- RhPo2 (space group Pa-3): isotropic Eliashberg theory in PBEsol superconducting transition temperature from isotropic Eliashberg theory 2.7 K
- Rb2AgBr3 (space group Pnma): r2SCAN+rVV10 net spin moment 0.00 μB per atom
- RbAsN2 (space group I-42d): r2SCAN ΔHf 0.07 eV/atom
- Pb2(BO3)Br (space group P321): r2SCAN volume 20.9 Å^3/atom
- Tl4AuI3 (space group Im-3m): r2SCAN+rVV10 net spin moment 0.00 μB per atom
- SrGaAlO4 (space group P1): r2SCAN ΔHf -2.88 eV/atom
- Li2YbIn (space group Fm-3m): r2SCAN ρ 5.96 g/cc, formation energy with respect to competing phases 13 meV atom⁻¹, atomisation energy per atom 2.22 eV/atom, Fermi-level density of states 1.32 per eV per atom
- In3SbTe2 (space group P-3m1): r2SCAN+rVV10 volume 28.8 Å^3/atom